First-principles data

We ran r²SCAN on GaNb4O8 in F-43m, cubic and found that its volumetric mass density is 6.104 g/cm³, its ⟨d_NN⟩ is 1.989 Å, its a-axis length is 8.525 Å and its avg. 1NN shell distance (O site) is 2.010 Å. When ordered Cd0.75Hg0.25Se in R3m, rhombohedral is calculated with HSE06, the volumetric mass density is 6.079 g/cm³, the ⟨d_NN⟩ is 2.664 Å, the a-axis length is 4.354 Å, the unit-cell parameter c is 42.63 Å and the average of the 4 shortest interatomic distances from the Se site is 2.665 Å. When PtVTiS6 in Cm, monoclinic is calculated with r2SCAN+D3(BJ), the volumetric mass density is 4.818 g/cm³, the ⟨d_NN⟩ is 2.345 Å, the a-axis length is 12.84 Å, the cell length b is 3.396 Å, the unit-cell parameter c is 8.030 Å and the β angle of the conventional unit cell is 106.9 deg. We ran HSE06 on NaRbPo in P4/nmm, tetragonal and found that its volumetric mass density is 4.356 g/cm³, its ⟨d_NN⟩ is 3.424 Å, its a-axis length is 5.298 Å, its unit-cell parameter c is 8.622 Å and its average of the 9 shortest interatomic distances from the Rb site is 3.925 Å. We ran r2SCAN+rVV10 on Ge3H12AlN in R3m, rhombohedral and found that its volumetric mass density is 2.196 g/cm³, its ⟨d_NN⟩ is 1.566 Å, its a-axis length is 10.22 Å, its unit-cell parameter c is 6.798 Å and its average of the 3 shortest interatomic distances from the Ge site is 1.519 Å. We ran r2SCAN+D3(BJ) on C18H10O2 in P21/c, monoclinic and found that its volumetric mass density is 1.460 g/cm³, its ⟨d_NN⟩ is 1.182 Å, its a-axis length is 9.228 Å, its cell length b is 5.794 Å, its unit-cell parameter c is 13.29 Å and its β angle of the conventional unit cell is 124.2 deg. We ran PBEsol on InPu2Ge in P4/mmm, tetragonal (remark: not the ground state) and found that its volumetric mass density is 12.50 g/cm³, its ⟨d_NN⟩ is 3.156 Å, its a-axis length is 4.463 Å, its unit-cell parameter c is 4.506 Å and its average of the 12 shortest interatomic distances from the Ge site is 3.166 Å. We ran r2SCAN+D3(BJ) on W3NbSe7Te in P3m1, trigonal and found that its volumetric mass density is 8.546 g/cm³, its ⟨d_NN⟩ is 2.562 Å, its a-axis length is 3.356 Å, its unit-cell parameter c is 26.39 Å and its average of the 6 shortest interatomic distances from the Nb site is 2.663 Å. We ran r²SCAN on CuAg2SiSTe3 in Cm, monoclinic and found that its volumetric mass density is 5.729 g/cm³, its ⟨d_NN⟩ is 2.409 Å, its a-axis length is 7.792 Å, its cell length b is 8.393 Å, its unit-cell parameter c is 7.464 Å and its β angle of the conventional unit cell is 120.9 deg. When NpN in P63/mmc, hexagonal is calculated with PBEsol, the volumetric mass density is 14.88 g/cm³, the ⟨d_NN⟩ is 2.411 Å, the a-axis length is 3.430 Å, the unit-cell parameter c is 5.502 Å and the shortest interatomic distance involving Np is 2.411 Å. As measured, NpN (Fm-3m) has a density of 14.191 g/cm³ (X-ray density). We ran r²SCAN on TaNb2Al12 in Cm and found that its volumetric mass density is 4.572 g/cm³, its ⟨d_NN⟩ is 2.672 Å, its a-axis length is 5.358 Å, its cell length b is 17.94 Å, its unit-cell parameter c is 5.306 Å and its β angle of the conventional unit cell is 100.4 deg. When AlGa2As2P in Imm2, orthorhombic is calculated with r²SCAN, the volumetric mass density is 4.378 g/cm³, the ⟨d_NN⟩ is 2.398 Å, the a-axis length is 3.963 Å, the cell length b is 11.88 Å, the unit-cell parameter c is 5.594 Å and the average of the 4 shortest interatomic distances from the As site is 2.449 Å.